Computed values

According to HSE06 on r²SCAN geometries, an In atom (neighbours O at 2.05, 2.07, 2.25, 2.33, 2.42 and 2.45 Å; nearest metal Ga at 3.09 Å; 3.94 Å from the defect) at an O vacancy (charge +1; the missing O was bonded to 2 In and 1 Ga; nearest metals Ga at 1.8 Å, In at 2.1 Å, In at 2.3 Å, In at 3.2 Å and Ga at 3.3 Å) in indium gallium oxide (amorphous, 2 In per 1 Ga) (remark: not checked against measurements; a learned potential made the glass; the structure isn't a minimum in HSE06; it may ionize in a larger cell; this method's Ga and In couplings were 30 to 70% too small in two measured radicals; the isotropic part lacks core polarization; this form is never the stable one in HSE06) has a ¹¹⁵In Fermi contact hyperfine coupling of 161 MHz, a principal value of A(¹¹⁵In) with the smallest magnitude of 161 MHz, a second-strongest principal hyperfine coupling to the indium-115 nucleus of 161 MHz and a strongest principal hyperfine coupling to the indium-115 nucleus of 162 MHz. At the r2SCAN level, an In atom (neighbours O at 2.08, 2.11, 2.12, 2.18 and 2.21 Å; nearest metal Ga at 3.05 Å; 4.46 Å from the defect) at an O vacancy holding one H (charge 0; as H on metal; the missing O was bonded to 1 In, 1 Ga and 1 Zn; nearest metals Ga at 1.9 Å, Zn at 1.9 Å, In at 2.5 Å, Ga at 2.6 Å and In at 2.9 Å) in amorphous form of InGaZnO₄ (remark: not checked against measurements; a learned potential made the glass; it may ionize in a larger cell; this method's Ga and In couplings were 30 to 70% too small in two measured radicals; the isotropic part lacks core polarization; this form is never the stable one in HSE06) shows a ¹¹⁵In Fermi contact hyperfine coupling of 111 MHz, a principal value of A(¹¹⁵In) with the smallest magnitude of 108 MHz, a second-strongest principal hyperfine coupling to the indium-115 nucleus of 108 MHz and a strongest principal hyperfine coupling to the indium-115 nucleus of 116 MHz. According to r2SCAN, an In atom (neighbours O at 2.10, 2.10, 2.13 and 2.17 Å; nearest metal In at 3.25 Å; 2.25 Å from the defect) with the most spin in its sphere at an O vacancy holding one H (charge 0; as H on metal; the missing O was bonded to 2 In and 2 Ga; nearest metals Ga at 2.0 Å, In at 2.1 Å, Ga at 2.2 Å, In at 2.2 Å and Zn at 3.4 Å) in amorphous multicomponent oxide with In, Ga and Zn cations in a mole ratio of 2:3:1 (remark: not checked against measurements; a learned potential made the glass; it may ionize in a larger cell; this method's Ga and In couplings were 30 to 70% too small in two measured radicals; the isotropic part lacks core polarization; this form is never the stable one in HSE06) has a ¹¹⁵In Fermi contact hyperfine coupling of 3766 MHz, a principal value of A(¹¹⁵In) with the smallest magnitude of 3695 MHz, a second-strongest principal hyperfine coupling to the indium-115 nucleus of 3700 MHz and a strongest principal hyperfine coupling to the indium-115 nucleus of 3903 MHz. At the LAK on r²SCAN geometries level, an In atom (neighbours O at 2.10, 2.15, 2.20, 2.25 and 2.63 Å; H at 1.98 Å; nearest metal Zn at 3.07 Å; 1.98 Å from the defect) at an O vacancy holding one H (charge 0; as H on metal; the missing O was bonded to 4 In; nearest metals In at 1.9 Å, In at 2.0 Å, In at 2.5 Å, In at 2.9 Å and In at 4.1 Å) in amorphous multicomponent oxide with In, Ga and Zn cations in a mole ratio of 10:1:1 (remark: not checked against measurements; a learned potential made the glass; it may ionize in a larger cell; the isotropic part lacks core polarization; this form is never the stable one in HSE06) shows a ¹¹⁵In Fermi contact hyperfine coupling of 558 MHz, a principal value of A(¹¹⁵In) with the smallest magnitude of 531 MHz, a second-strongest principal hyperfine coupling to the indium-115 nucleus of 534 MHz and a strongest principal hyperfine coupling to the indium-115 nucleus of 610 MHz.